LAK on r2SCAN geometries gives an O atom (bonded to 1 Ga and 2 Zn; to 2 In and 1 Zn without the defect; 1.78 Å from the defect) at interstitial H (charge -1; as a hydroxyl; nearest metals Zn at 2.2 Å, Ga at 2.4 Å, Ga at 2.6 Å, In at 2.7 Å and Ga at 3.1 Å) in amorphous InGaZnO4 (a-InGaZnO4) (remark: such values missed their lab check; a learned potential made the glass; the structure isn't a minimum in HSE06; metals trap two of the electrons, and in HSE06 such forms are almost never as stable as charge +1; includes a lasting rearrangement of the glass; the sign means little, as η is near 1) a quadrupole coupling C_Q of ¹⁷O of -2.84 MHz. ωB97X-D3(BJ) predicts that the reactant complex of the gas-phase reaction CoCp(CO) + cyclo[NHSiH2NHSiH2] → CoH(cyclo[NSiH2NHSiH2])Cp(CO) (triplet; second reactant: a molecular model of a silazane ring of two Si; surface modeled: silicon nitride) (remark: a structure keeps a stray imaginary mode) has an entropy at 298 K and 1 bar relative to the separated reactants of -157.7 J/(mol K). r2SCAN+rVV10 gives hexagonal wurtzite GaN having Zn on 18.8% of its cation sites and compensating vacancies on 6.25% of its N sites (0 GPa, Ga39Zn9N45 quasirandom supercell, single configuration) (remark: not checked against measurements) a lattice constant a of 3.209 Å and a lattice constant c of 5.216 Å. r²SCAN predicts that Ga2O3 [C2/m, No. 12] (β-Ga₂O₃ prototype, setting b < c < a, β = 104°, shear in the (100)[00-1] slip system, other σ_ij = 0) has a stiffness of the softest long-wavelength acoustic wave (at 21% shear strain) of 10.7 GPa. scalar-relativistic CCSD(T) predicts that the vanadium–rubidium neutral-atom pair in isolation (collision: head-on, energy: CM frame, electronic state: lowest found) (remark: not checked against measurements) has a distance of closest approach (at 10 eV) of 1.638 Å, a distance of closest approach (at 30 eV) of 1.357 Å, a distance of closest approach (at 100 eV) of 1.059 Å, a distance of closest approach (at 300 eV) of 0.811 Å, a distance of closest approach (at 1000 eV) of 0.565 Å and a distance of closest approach (at 3000 eV) of 0.3898 Å. r²SCAN gives a freestanding [10-10]-oriented nanowire, 0.81 nm in diameter, of MoP [P-6m2, No. 187] (20 atoms/cell, cell formula Mo10P10) (remark: partly reconstructed from the ideal cut) a mean change in bond length on relaxing from the ideal cut of 0.9 % and a largest distance between nuclei across the wire of 7.3 Å. transition-state theory on optB88-vdW//r2SCAN+rVV10 gives the reaction Si-H* + Hf(MeCp)2Me(OMe) → Si-Me* + HfH(MeCp)2(OMe) (Hf(MeCp)2Me(OMe) = methoxo(methyl)bis(methylcyclopentadienyl)hafnium) on Si(100)-2×1:H, with a single H on every dimer atom (lateral cell area 1.18 nm², under 10 Pa of gas) (remark: r2SCAN+rVV10 missed its lab check on sticking probabilities; with estimated vibrations) a log10 of the net rate per site in s⁻¹, ignoring competing reactions (150 °C) of -10.5, a log10 of the net rate per site in s⁻¹, ignoring competing reactions (250 °C) of -9.1, a log10 of the net rate per site in s⁻¹, ignoring competing reactions (350 °C) of -8.1 and a log10 of the net rate per site in s⁻¹, ignoring competing reactions (450 °C) of -7.3. PBE0-D3(BJ) predicts that the gas-phase reaction HfCp(NEt2)3 → HfCp(NEt2)2 + NEt2 has a Hf-N distance to the leaving ligand in the reactant of 2.058 Å, a total Wiberg-Mayer bond order to the leaving ligand of 0.92, a relaxed force constant of the bond that breaks of 278 N/m, a Bader charge on the leaving ligand in the reactant of -0.62 e and an electronic dissociation energy to unrelaxed fragments of 405 kJ/mol. scalar-relativistic MP2 gives the beryllium–tellurium neutral-atom pair in isolation (lowest-lying state found, measured from the free-atom dissociation limit) (remark: not checked against measurements) an interaction energy (0.9 Å apart) of 67.11 eV, an interaction energy (1 Å apart) of 44.35 eV, an interaction energy (1.1 Å apart) of 29.66 eV, an interaction energy (1.2 Å apart) of 19.58 eV, an interaction energy (1.3 Å apart) of 12.38 eV and an interaction energy (1.4 Å apart) of 7.203 eV. PBE0-D3(BJ)/SMD//B3LYP-D4 with no outer waters and a literature proton hydration energy predicts that the deprotonation of CH3N4⁺ to CH2N4 and H⁺ in aqueous solution (ligand, in any protonation state: tetrazolate) (remark: the same calculation in ωB97M-V/SMD missed its lab check; the method's mean absolute error on like measurements is 3.8 log units) has a pKa at 25 °C of -5.3. ωB97X-D3(BJ) gives gaseous MoMeCl3⁺ (doublet, cation of: trichloro(methyl)molybdenum) a zero-point energy of 1.076 eV, a lowest harmonic wavenumber of 53 cm-1 and a highest harmonic wavenumber of 3157 cm-1. one-shot HSE06 on r2SCAN+rVV10 orbitals and geometries gives a substrate-free ZrO2 film with a thickness of 2 cation layers, cut parallel to the (001) plane of the polar Pca21 crystal (polar c axis, OH⁻ groups added to the positive face and H⁺ ions to the negative face, 1 of each per 27 Å² surface cell) (remark: this method missed its lab check; it may have no barrier to the lower form; sensitive to the arrangement of H; only metastable; the k-mesh can miss a band edge) an ionisation energy (from the bulk band edge, polarization's positive face) of 7.67 eV and an ionisation energy (from the bulk band edge, polarization's negative face) of 7.38 eV. optB88-vdW on rev-vdW-DF2 geometries predicts that an ordered monolayer of the phosphonic acid C12H11O3P (R-PO(OH)2 → RPO3H* + H*, R = biphenyl-4-yl, H* on a surface anion) on bare (101) surface of anatase TiO2 (remark: not checked against measurements; a small difference, which magnifies errors) has a reaction energy per added molecule (on going from 2.58 to 3.45 per nm², negative if favourable) of -3.6 eV. r2SCAN on r2SCAN+rVV10 geometries gives the reaction P-O + HCl → P-Cl + H-O of one molecule with one P-O bond in P-doped silica glass (PSG, atomic P/Si = 1/8, Si32P4O74 supercell) (lowest value found among bonds of this type) (remark: the same calculation in r2SCAN+rVV10 missed its lab check on reaction energies; the glass is a bond-switching model) a reaction energy (from the free gas and the empty glass, negative if favourable) of 0.04 eV. r2SCAN+rVV10//rev-vdW-DF2 gives the reaction CHCHCHCHCC* → CCHCHCHCC* + H* on Si-terminated tetragonal WSi2(112) (remark: not checked against measurements; the surface itself rearranges) a reaction energy (each species adsorbed separately) of -0.21 eV. PW6B95-D3(BJ)//ωB97X-D3(BJ) gives the reactant complex of the gas-phase abstraction Ru(cymene)(chd) + OH → Ru(cyclo[C(CH(CH3)2)CHCHC(CH2)CHCH])(chd) + H2O (doublet; chd: 1,3-cyclohexadiene, cymene: p-cymene) (remark: not checked against measurements) an enthalpy at 298 K relative to the separated reactants of -132.0 kJ/mol. r²SCAN gives Mo at the Σ5 symmetric tilt grain boundary on the (210) plane with [001] tilt axis in fcc Rh (on a Rh site at a distance of 2.8 Å from the grain boundary plane, 1 solute atom per 0.81 nm² of boundary) (remark: this method missed its lab check) a segregation energy from a substitutional site in bulk Rh (negative if bound) of -0.05 eV. rev-vdW-DF2//r2SCAN+rVV10 gives the reaction Hthd → thd* + H* (by O-H scission; Hthd = 2,2,6,6-tetramethyl-3,5-heptanedione (enol)) on OH-terminated amorphous HfO2 (6.7 OH nm⁻²) (surface cell area 2.39 nm²) (remark: not checked against measurements; one patch of a glass that a learned potential made; other bonds change too) a reaction energy (from the separated reactants to the adsorbed products) of -1.44 eV. a collision-limit estimate on r2SCAN-D4//PBE0-D3(BJ) predicts that the gas-phase reaction AlMe2Cl(thf) → AlMe2Cl + THF (thf: tetrahydrofuran) (remark: not checked against measurements) has a log10 of an upper bound on the high-pressure rate constant in s⁻¹ (200 °C) of 6.4, a log10 of an upper bound on the high-pressure rate constant in s⁻¹ (300 °C) of 8.5 and a log10 of an upper bound on the high-pressure rate constant in s⁻¹ (400 °C) of 10.0. harmonic transition-state theory on optB88-vdW//rev-vdW-DF2 gives the Ni–F bond cleavage NiF* → Ni* + F* on the Ni/Si-terminated (111) face of NiSi (remark: the same calculation in rev-vdW-DF2 missed its lab check on barriers; a bond is so stretched that an adsorbate may be little more than its pieces; no saddle was found on the path) a log10 of the forward rate constant in s⁻¹ (200 °C) of 13.0, a log10 of the forward rate constant in s⁻¹ (300 °C) of 13.1 and a log10 of the forward rate constant in s⁻¹ (400 °C) of 13.1. RPBE + defect scattering theory predicts that P on Al's site in NiAl [Pm-3m] (remark: not checked against measurements) has a residual resistivity in the dilute limit of 2.90 μΩ cm per at.%. ωB97M-V//ωB97X-D3(BJ) gives the gas-phase reaction Hf(MeCp)2(CH3)2 + HOSiH2OSiH2OH → Hf(OSiH2OSiH2OH)(MeCp)(CH3)2 + MeCpH (path: direct proton transfer from the second OH; second reactant: a molecular model of a pair of neighbouring silanols; surface modeled: silica; MeCpH: 1-methylcyclopentadiene) a Eckart tunneling factor at the highest transition state (100 °C) of 2.2, a Eckart tunneling factor at the highest transition state (200 °C) of 1.6, a Eckart tunneling factor at the highest transition state (300 °C) of 1.4 and a Eckart tunneling factor at the highest transition state (400 °C) of 1.3. r2SCAN+rVV10 gives the CsCl-type NiAl(110) / one sheet of h-BN / CsCl-type NiAl(110) junction (layers listed bottom up, coincidence at 9:20:9 surface cells, strain ≤ 1.6%, successive twists 14° then 14° between close-packed directions, zigzag direction for the 2D sheet) (remark: an idealized interface; a lower structure may exist) an interlayer spacing (between the lower NiAl and the h-BN) of 3.59 Å, a shortest Al-B distance (between the lower NiAl and the h-BN) of 3.56 Å, a shortest Al-N distance (between the lower NiAl and the h-BN) of 3.48 Å, a shortest Ni-B distance (between the lower NiAl and the h-BN) of 3.67 Å and a shortest Ni-N distance (between the lower NiAl and the h-BN) of 3.67 Å. HSE06 on r2SCAN geometries gives an O atom (bonded to 4 In; 3.20 Å from the defect) at an O vacancy (charge +2; the missing O was bonded to 4 In; nearest metals In at 2.2 Å, In at 2.5 Å, In at 2.9 Å, In at 3.0 Å and In at 3.6 Å) in amorphous In2O3 (a-In2O3) (remark: such values missed their lab check; a learned potential made the glass) a quadrupole coupling C_Q of ¹⁷O of 2.99 MHz. PBE0-D3(BJ)/SMD//B3LYP-D4 predicts that the HF + SiH3Cl reaction yielding HCl + SiH3F in water (un-ionized molecules at 1 M in pure water, without explicit solvation) (remark: checked against only a few measurements; the continuum hydrates HF too weakly) has a Gibbs energy of reaction at 25 °C of -19.2 kJ/mol. ωB97M-V//ωB97X-D3(BJ) gives the dissociation of Ni(PH3)⁻ into Ni⁻ and PH3 in the gas phase (remark: not checked against measurements; unsure, as CCSD(T) disagrees; the double hybrid and the other functionals disagree) a dissociation energy at 0 K of 0.08 eV. r2SCAN+rVV10 predicts that the SrNbO3(001)/wz-AlN(0001)/SrNbO3(001) heterostructure in short circuit with NbO2 electrode termination at both interfaces (8 cation planes thick, cubic perovskite SrNbO3 strained to fit the film, abrupt single-domain model, planes counted from the interface that the polarization points away from) (remark: not checked against measurements; the electrode is strained by up to 5.7%; an electrode reconstructed) has a density of states at the Fermi level in cation plane 7 of 0.0017 per eV per cation and a density of states at the Fermi level in cation plane 8 of 0.0091 per eV per cation. r2SCAN+rVV10 predicts that an O atom (in OH; bonded to H, and to 2 Ru of the surface) of the adsorbed product of the step H2O → OH* + H* (H2O dissociates at a bond to H) on Ru(0001)-p(2×2)-O (θ = 1/4, hcp sites) (coverage 0.99 × 10¹⁴ cm⁻²) (remark: the product may have lower forms) has a bond length O-H of 0.97 Å, a shortest bond length O-Ru (to the surface) of 2.08 Å, a longest bond length O-Ru (to the surface) of 2.15 Å and a height above the adsorbate-free surface's top heavy atom of 0.5 Å. r2SCAN + Boltzmann transport with a constant relaxation time predicts that SrCu2Sn2 [C2/m, No. 12] (r2SCAN-optimized geometry with lattice parameters b < c < a) (remark: this method missed its lab check on Hall coefficients for a constant mean free path) has an ordinary weak-field Hall coefficient at 295 K (negative if electron-like) (averaged over directions) of 1.68 ×10⁻¹⁰ m³/C. rev-vdW-DF2 predicts that the reaction Si2H6* + I* → SiH3SiH2* + HI* on Si-terminated TaSi2(10-12) precovered with 6.5 I per nm² (supercell area of 1.53 nm²) (remark: this method missed its lab check on clean surfaces' barriers; the barrier may be too high, as the path starts above the reactants' lowest state; the surface itself rearranges; the layer rearranges into a higher form than its reference, and a lower one may exist; the search may have missed a lower arrangement of the layer; the clean surface was searched harder than the layer; only an estimate, as no saddle converged; it binds differently on the clean surface) has an energy of the transition state less that on the clean surface, both relative to the gas of 3.89 eV. ωB97M-V//r2SCAN+rVV10 predicts that the reaction [C2H3O2]* + Mo(CO)6 → [C2H3O2]Mo(CO)5* + CO at a full inhibitor layer of acetic acid (bound by AcOH + OH* → C2H3O2* + H2O; 3.4 per nm²), less one molecule per cell, on OH-terminated amorphous SiO2 (4.1 OH nm⁻²) (surface cell area 1.45 nm²) (remark: not checked against measurements; one patch of a glass that a learned potential made; the slab has a lower form) has a transition-state energy (relative to the separated reactants) of 0.76 eV, an activation barrier (from the adsorbed state) of 1.44 eV, a reaction energy (from the separated reactants to the adsorbed products) of 0.14 eV and a reaction energy (from the separated reactants to the separated products) of 0.33 eV. r2SCAN+rVV10 predicts that the reaction C2H2(g) → C2H2* (addition to dangling bonds; one C atom bonds to each site) at the two atoms of one dimer (bare Ge and bare Ge) on clean Ge(001)-2×1 (2.56 nm² cell) (remark: this method missed its lab check on barriers) has an activation barrier (from the adsorbed state) of 0.20 eV, a transition-state energy (relative to the separated reactants) of -0.33 eV and a reverse barrier of 1.70 eV.